First-principles data

substitutional Re on the Cu site in amorphous Cu50Zr50 (average over sites) was studied in r2SCAN meta-GGA (remark: not checked against measurements; a learned potential made the glass; only 1 site gave a value; sites were chosen for an easy hop of the host's atom), where its solute–vacancy binding energy for an adjacent Cu vacancy (positive = attraction) equals 0.16 eV.
Mo on Cu's site in amorphous Cu50Ta50 (mean over sites) was studied in r2SCAN meta-GGA (remark: not checked against measurements; a learned potential made the glass; only 1 site gave a value; sites were chosen for an easy hop of the host's atom), where its solute–vacancy binding energy for an adjacent Cu vacancy (positive = attraction) equals -0.13 eV.